Simulation summary

Compound, Symmetry, System, Functional, Remark, Result
anatase TiO2 with 1 In for Ti and 1 interstitial Li in 8 formula units, -, "lowest arrangement found, stress-free, space group Cm, the ideal anatase cell's axes a ≤ b", PBEsol, not checked against measurements; includes local shifts around the defects, mean polar displacement Δ_Ti along a 0.016 Å; b component of the average Ti polar displacement 0.000 Å; mean polar displacement Δ_Ti along c 0.009 Å
the Σ11 (77-1)/(-5-57)[1-10] asymmetric tilt grain boundary in fcc Al, -, -, LAK + Landauer transport, the same calculation in r2SCAN missed its lab check, resistance–area product (RA) 0.425 fΩ m²; R̄ (incident from (771̄) grain) 35.7 %; R̄ (incident from (5̄5̄7) grain) 37.5 %; Landauer conductance per unit area 0.8606 ×10¹⁵ S/m²
In₃Ir, No. 62, "r2SCAN cell and atomic positions, with b > a > c", LAK + Boltzmann transport with a constant relaxation time, the same calculation in r2SCAN missed its lab check on Hall coefficients for a constant mean free path, "ordinary RH at 295 K (H ∥ a, low-field limit, negative if electron-like) 2.10 ×10⁻¹⁰ m³/C; ordinary Hall effect (OHE) coefficient in a weak b-axis magnetic field at 295 K (negative for electrons) 3.12 ×10⁻¹⁰ m³/C; ordinary weak-field Hall coefficient at 295 K with the field along the c axis (negative for electron-like carriers) 5.66 ×10⁻¹⁰ m³/C; 295 K ordinary Hall coeff. (low field, avg. over directions, − for electrons, + for holes) 3.63 ×10⁻¹⁰ m³/C"
free-standing 2H-MoS₂ monolayer with an adsorbed Cr atom, -, -, r²SCAN+rVV10, not checked against measurements, "E_form (neutral, bcc Cr reference) 2.36 eV"
WN, Pm-3m, "Mo on W's site, rich limits set by the pure elements or spontaneous vacancies, ignoring other compounds", r2SCAN, not checked against measurements, dissolution energy of Mo from bulk Mo (W-rich) 0.00 eV; dissolution energy of Mo from bulk Mo (N-rich) -0.96 eV
gaseous MoF3⁻, -, "quintet, anion of: molybdenum trifluoride", ωB97M-V//ωB97X-D3(BJ), "the singlet is spin-contaminated, so the true gap may differ much; a ground state's spin is unsure", Eel(S = 0) − Eel(S = 2) 0.46 eV
elementary step C₂H₅* → CH₃* + CH₂* on θ-CuAl₂(001) with Al termination, -, -, harmonic transition-state theory on optB88-vdW//rev-vdW-DF2, the same calculation in rev-vdW-DF2 missed its lab check on barriers, log10(kf/s⁻¹) at 200 °C -4.6; log10(kf/s⁻¹) at 300 °C -1.5; log10(kf/s⁻¹) at 400 °C 0.7; log10 of the backward rate constant in site⁻¹ s⁻¹ at 300 °C and unit coverages -6.6
Σ11 (332)[1-10] symmetric tilt grain boundary in CsCl-type IrAl, -, -, PBEsol + Landauer transport, the same calculation in r2SCAN missed its lab check on pure metals' clean boundaries; may not be converged, resistance–area product (RA) 11.5 fΩ m²; mean electron reflection probability 78.9 %; Landauer conductance per unit area 0.06874 ×10¹⁵ S/m²
clean (111) surface of copper, -, "reaction toluidine → C7H8N* + H* (by C-H scission; toluidine = p-toluidine), simulation cell cross-section 0.88 nm²", r²SCAN+rVV10, -, C–H separation at the saddle point for the bond that breaks 1.84 Å; TS imaginary frequency (lower bound) 296 cm⁻¹; zero-point energy correction to the transition-state energy relative to the separated reactants -0.20 eV
Si–O bond-breaking step in the wet etching of SiO₂ (modeled by the Si(OSiH₃)₃-OH cluster) by aqueous HF with H₃PO₄, -, "3 additional explicit water molecules, 1 M preassociated etchant, associative pathway", r²SCAN-D4/SMD//B3LYP-D4, this method missed its lab check, free energy of the product complex with respect to the isolated reactants at 25 °C 21.3 kJ/mol
B substituting Si at the Σ3 (112)[11̄0] symmetric tilt GB in Fm3̄m fluorite CoSi₂, -, "replacing silicon 0.8 Å from the grain-boundary plane, one solute atom for every 1.04 nm²", r2SCAN, not checked against measurements, E_seg vs. substitutional solute in bulk CoSi₂ (E_seg < 0: segregation favored) -0.65 eV
gas-phase reaction Al(CH3)I2 → AlI2 + CH3, -, -, a collision-limit estimate on r²SCAN-D4//PBE0-D3(BJ) with Lindemann falloff, not checked against measurements, upper-limit log10 k (k in s⁻¹) at 300 °C with 100 Pa of N₂ as bath gas -10.5